With HSE06 hybrid DFT, we obtain for hexagonal MgZrTe2 in P6_3/mmc a computed bandgap of 0.0 eV.
Calculations on Hf2GeSiTe2 in P-4m2 with r2SCAN meta-GGA yield a line resistivity at 8 nm linewidth and 300 K (square cross-section, r2SCAN) of 32.8 μΩ cm.